Calculated properties

| crystal | space group | functional | formation energy from the elements [eV/atom] |
|---|---|---|---|
| TiPtCu<sub>4</sub> | F-43m | GGA-PBEsol | -0.29 |